We ran PBE0-D3(BJ)/SMD//B3LYP-D4 with no outer waters on aqueous complex formation ([Co(H2O)6]^2+ + HPO4^2- = [Co(HPO4)(H2O)5] + H2O) (ligand, in any protonation state: phosphate) (remark: the same calculation in ωB97M-V/SMD missed its lab check; the method's mean absolute error on like measurements is 8.8 log units; a structure keeps a stray imaginary mode) and found that its binding constant expressed as log10 K at 25 °C is 13.8.
When a Si atom (in C3H9Si; bonded to 3 C, and to 2 Cu of the surface) of the adsorbed product of the step SiMe3(NMe2) → SiMe3* + NMe2* on clean Cu(111) (areal coverage of 1.14 per square nanometer) is calculated with r²SCAN ΔSCF on r²SCAN+rVV10 geometries (remark: its lab check passed, but had no case like this; the product may have lower forms), the Si 2p3/2 BE (vs. EF, one-point calibration to experiment) is 99.53 eV.
When HfI4 + Al(CH3)2Cl → HfClI3 + Al(CH3)2I (gas-phase ligand exchange) is calculated with collision-limit rate theory on CCSD(T)//ωB97X-D3(BJ) (remark: not checked against measurements; no saddle was found, and the real rate may be far lower), the common logarithm of an upper bound on the second-order rate coefficient in cm³ molecule⁻¹ s⁻¹ at 100 °C in the infinite-pressure limit is -9.7, the common logarithm of an upper bound on the second-order rate coefficient in cm³ molecule⁻¹ s⁻¹ at 200 °C in the infinite-pressure limit is -9.6, the common logarithm of an upper bound on the second-order rate coefficient in cm³ molecule⁻¹ s⁻¹ at 300 °C in the infinite-pressure limit is -9.6 and the common logarithm of an upper bound on the second-order rate coefficient in cm³ molecule⁻¹ s⁻¹ at 400 °C in the infinite-pressure limit is -9.6.
When Cl on O's site next to N on O's site in monoclinic ZrO2 (P21/c) (charge 0, on the O site with 3 Zr at 2.05 to 2.16 Å and the O site with 4 Zr at 2.15 to 2.27 Å, atom: N with 4 Zr at 2.12 to 2.21 Å and 4 O at 2.56 to 2.72 Å, part of the defect) is calculated with r2SCAN, the net Bader charge on N in the ground state is -1.67 e.
We ran r²SCAN + SOC on Ni3Sn-type La3Al (#194) (r2SCAN lattice parameters and atomic positions) and found that its ⟨vF⟩ is 3.70 ×10⁵ m/s.
When O atoms dispersed at random in the lattice interstices of cubic NiSi2 (#225) (concentration of 12.1 per 100 host sites) is calculated with PBEsol (remark: many defects may have changed form on relaxing; not fully relaxed), the d_min(O–O) is 2.41 Å, the d_min(O–Ni) is 1.88 Å, the d_min(O–Si) is 1.64 Å, the d_min(Ni–Ni) is 2.84 Å, the d_min(Ni–Si) is 2.11 Å and the d_min(Si–Si) is 2.30 Å.
We ran rev-vdW-DF2//r²SCAN+rVV10 on the reaction [C2H3O2]* + Mo(MeCp)(CO)2(NO) → [C2H3O2]Mo(MeCp)(CO)(NO)* + CO (Mo(MeCp)(CO)2(NO) = dicarbonyl(methylcyclopentadienyl)(nitrosyl)molybdenum) at a full inhibitor layer of acetic acid (bound by AcOH + OH* → C2H3O2* + H2O; 5.4 per nm²), less one molecule per cell, on a-Al2O3 with a surface OH coverage of 7.2 per nm² (1.11 nm² surface unit cell) (remark: not checked against measurements; one patch of a glass that a learned potential made; the reference layer relaxed to a lower form; the slab has a lower form) and found that its energy of the adsorbed products relative to the separated reactants is 0.60 eV and its net reaction energy with reactants and products at infinite separation is 0.78 eV.
When the reaction C=C + H2O → C(OH)-CH of one molecule with one C=C bond in hydrogenated amorphous carbon (a-C:H) with 36% H (modelled as C96H54) (at one 1.33 Å bond picked as typical, with the attacked C bonded to 3 C, and the double bond's other C to 3 C at angles of 108° and 125° to the bond) is calculated with r²SCAN+rVV10 (remark: barely checked against measurements; the glass is a bond-switching model; probably about 0.2 eV too low, to judge by coupled cluster on molecules; the highest of 2 saddles), the saddle-point energy (isolated molecule + pristine glass taken as zero) is 2.54 eV and the Ea (from the molecule's lowest state next to the bond) is 2.73 eV.
We ran binary-encounter-Bethe (BEB) theory on Hartree-Fock orbitals with an ωB97M-V threshold on gaseous MoF5Cl (name: chloropentafluoromolybdenum) (remark: not checked against measurements; Hartree-Fock's electronic state may differ from DFT's) and found that its electron-impact total ionization cross section (TICS) at 200 eV is 9.43 Å², its electron-impact total ionization cross section (TICS) at 500 eV is 6.22 Å² and its electron-impact total ionization cross section (TICS) at 1000 eV is 3.96 Å².
We ran RPBE//rev-vdW-DF2 on BH2OC(CH3)(CHC(CH3)(O))(a) → BHOC(CH3)(CHC(CH3)(O))(a) + H(a) on ruthenium(10-11) (remark: not checked against measurements) and found that its ΔE_rxn (species adsorbed separately) is -0.26 eV.
We ran r2SCAN on an O atom (bonded to 2 In and 1 Zn; to 2 In and 2 Zn without the defect; 2.70 Å from the defect) at interstitial H (charge -1; as H on metal; nearest metals Zn at 1.6 Å, Zn at 1.7 Å, Zn at 2.7 Å, Zn at 2.7 Å and Zn at 2.8 Å) in amorphous InZnO_x (In/Zn = 1/5) (remark: not checked against measurements; a learned potential made the glass; usually not the lowest form at this charge; without the cell's charged background, about 0.2 eV higher per unit of positive charge; with the core hole its sign may differ) and found that its initial-state O 1s binding energy relative to the average for oxygen in the defect-free film is -0.20 eV and its initial-state oxygen 1s core-electron binding energy minus that of the same atom without the defect is -0.51 eV.
When the reaction H(g) + H* → H2(g) (abstraction by a radical) at a surface N atom on hydrogen-covered GaN(000-1) (0.75 ML H coverage, 1.05 nm² surface cell) is calculated with HSE06-D3(BJ)//r²SCAN+rVV10 (remark: not checked against measurements), the E_ads before reaction (negative = bound) is -0.03 eV, the net reaction energy including product desorption, from separated reactants to separated products is 0.31 eV, the reaction energy from separated reactants to adsorbed products, before desorption is 0.23 eV and the desorption energy E_des (gaseous product) is 0.09 eV.
We ran DD-RSH-CAM on La on the W site (La_{W}) in tungstenite (WS2) (#194) and found that its nearest-neighbour La–S distance, charge state -3 is 2.67 Å and its magnitude of the La displacement from its lattice site for defect charge -3 is 0.01 Å.
When gaseous SeBr2 (name: selenium dibromide) is calculated with binary-encounter-Bethe (BEB) theory on Hartree-Fock orbitals with an ωB97M-V threshold (remark: not checked against measurements), the electron-impact total ionization cross section (TICS) at 10 eV is 0.215 Å², the electron-impact total ionization cross section (TICS) at 12 eV is 0.756 Å², the electron-impact total ionization cross section (TICS) at 15 eV is 2.60 Å², the electron-impact total ionization cross section (TICS) at 20 eV is 5.75 Å², the electron-impact total ionization cross section (TICS) at 30 eV is 9.31 Å² and the electron-impact total ionization cross section (TICS) at 50 eV is 11.7 Å².
When a suspended (100)-oriented film, 1.9 nm in thickness, of cubic RuSi (#221) (13-atomic-layer slab, Si termination on both surfaces, 300 K, current ∥ [011]) is calculated with PBEsol + non-self-consistent spin-orbit coupling on rescaled r²SCAN geometries (remark: not checked against measurements), the ballistic electrical conductance per unit transverse length is 15.2 G₀/nm, the area-specific ballistic conductance G_bal/A is 0.623 ×10¹⁵ S/m², the Sharvin conductance per unit area relative to the bulk value is 1.45 and the conductivity relative to bulk at the same constant relaxation time is 0.788.
We ran rev-vdW-DF2 on a coherently strained W film on a WS2 monolayer (remark: the same calculation in r2SCAN+rVV10 missed its lab check on wetting) and found that its differential formation energy per atom of monolayer 1, unstrained bulk metal reference (wetting if negative) is 3.48 eV, its layer 2 addition energy per atom, relative to the equilibrium bulk metal is -0.40 eV, its layer 3 addition energy per atom, relative to the equilibrium bulk metal is 1.05 eV, its Δγ = (EML/sub − E_sub − N E_bulk)/A is 6.40 J/m2 and its Eb per atom at 1 ML vs. free atoms (positive = bound) is 5.25 eV.
When gamma-CuBr (#216) is calculated with optB88-vdW//rev-vdW-DF2 (remark: not checked against measurements), the harmonic formation free energy at 200 °C relative to solid Cu and gaseous Br2 at 1 bar is -0.295 eV per atom, the harmonic formation free energy at 300 °C relative to solid Cu and gaseous Br2 at 1 bar is -0.266 eV per atom and the harmonic formation free energy at 400 °C relative to solid Cu and gaseous Br2 at 1 bar is -0.236 eV per atom.
When the removal of one surface atom as SiH2(g) on initially clean Si(100)-p(2×2) with buckled dimers after adsorption of 13.5 H atoms per nm² (surface unit cell of 1.18 nm²) is calculated with HSE06//r²SCAN+rVV10 (remark: not checked against measurements; a rebuilt layer, which a real surface needn't reach; an upper bound), the removal energy of the most easily removed site found, with surface species providing any ligands is 2.61 eV.
We ran r2SCAN on oxygen vacancy in 5:1:3 amorphous In-Ga-Zn oxide (In:Ga:Zn cation ratio) (sample #5, 168 atoms) (remark: a learned potential made the glass; not checked against measurements) and found that its mean energy over all O sites relative to the most stable form found, charge +2, each only locally relaxed is 1.51 eV and its SD of the energy distribution over all O sites, charge +2, each site only locally relaxed is 0.70 eV.
When an isolated pair of neutral S and Te atoms (lowest electronic state found, relative to the separate atoms) is calculated with scalar-relativistic LDA (remark: not checked against measurements; the basis may hold a barely bound electron too tightly), the interatomic potential at 0.4 Å is 2782.5 eV.
When B on C's site next to Be on C's site in C (Fd-3m) (charge 0, nearly C3v symmetry, atom: the defect's B, with 3 C and 1 Be as neighbours) is calculated with PBEsol at r²SCAN's lattice, the highest local vibrational mode (LVM) frequency with only this atom allowed to move is 1017 cm-1.
When the reaction Ni(CH3N(CH3)CH2C(CH3)O)(dmap)* → Ni(dmap)* + CH3N(CH3)CH2C(CH3)O* on Ni/Si-terminated NiSi(111) (dmap: 1-dimethylamino-2-propoxide) is calculated with rev-vdW-DF2 (remark: this method missed its lab check; the saddle has no imaginary mode on a rigid slab; the surface itself rearranges; further bonds break past the saddle), the forward barrier Ea,fwd, referenced to the adsorbed reactant is 0.38 eV.
We ran ωB97M-V without VV10//ωB97X-D3(BJ) on gaseous ZrCl4(NMe3) (name: tetrachloro(trimethylamine)zirconium) and found that its electric dipole moment is 6.00 D.
When the second intermediate in the aqueous cleavage of the Si-N bond of Si(NH2)3-NHSi(NH2)3 (a cluster model of silicon nitride) by water (3 further explicit waters, in pure water, associative path; at this point: adduct) is calculated with B3LYP-D4/C-PCM, the internuclear distance of the scissile Si–N bond to the leaving group is 2.049 Å, the Si-O bond length (entering group) is 1.606 Å and the bond angle between the newly attached and departing groups is 93 °.